Calculated properties

[GGA-PBEsol] KAuCl2 (space group P63/mmc): formation energy per atom = -1.08 eV per atom
[HSE06] AuAg5 (space group P-62m, No. 189) (remark: doubtful: it includes the strain energy of another functional's geometry): formation energy per atom = -0.02 eV per atom
[PET-OMat-S (machine-learned potential)] SbGa4As5 (space group R3m, No. 160): formation energy per atom = -0.17 eV per atom
[HSE06] HfPtGe (space group P6_3mc, No. 186) (remark: doubtful: it includes the strain energy of another functional's geometry): formation energy per atom = -1.05 eV per atom